DFT results

r²SCAN with semicore states run on amorphous Ga-Zn oxide (Ga:Zn = 1:5), Zn atom (bonded to 4 O at 1.86 to 2.21 Å), defect-free, quenched sample 4 (remark: such values missed their lab check; a learned potential made the glass) finished: quadrupole coupling C_Q of ⁶⁷Zn = 51.5 MHz
LAK on r²SCAN geometries run on amorphous Ga-Zn mixed oxide with a molar Ga-to-Zn ratio of 1:1, Zn atom (bonded to 4 O; 3.44 Å from the defect) (the higher in coupling of 2 such) at an O vacancy holding two H (charge +2; as one H on metal and a hydroxyl; the missing O was bonded to 2 Ga and 1 Zn; nearest metals Zn at 1.7 Å, Ga at 1.8 Å, Ga at 3.0 Å, Ga at 3.1 Å and Ga at 3.6 Å) (remark: such values missed their lab check; a learned potential made the glass; includes a lasting rearrangement of the glass) finished: quadrupole coupling C_Q of ⁶⁷Zn = 23.2 MHz
LAK on r²SCAN geometries run on amorphous In-Zn mixed oxide with a molar In-to-Zn ratio of 2:1, Zn atom (bonded to 4 O; 2.58 Å from the defect) at an O vacancy (charge +2; the missing O was bonded to 2 In and 1 Zn; nearest metals In at 2.4 Å, Zn at 2.6 Å, In at 2.8 Å, In at 3.0 Å and In at 3.1 Å) (remark: such values missed their lab check; a learned potential made the glass) finished: quadrupole coupling C_Q of ⁶⁷Zn = 58.2 MHz
HSE06 on r²SCAN geometries run on In-Ga-Zn oxide (amorphous, 1:3:6 metal atomic ratio), Zn atom (bonded to 4 O; 3.69 Å from the defect) at interstitial H (charge -1; as a hydroxyl; nearest metals Zn at 2.6 Å, Zn at 2.7 Å, Zn at 2.9 Å, Ga at 3.0 Å and In at 3.2 Å) (remark: such values missed their lab check; a learned potential made the glass; it may ionize in a larger cell; metals trap two of the electrons, and in HSE06 such forms are almost never as stable as charge +1) finished: quadrupole coupling C_Q of ⁶⁷Zn = 16.7 MHz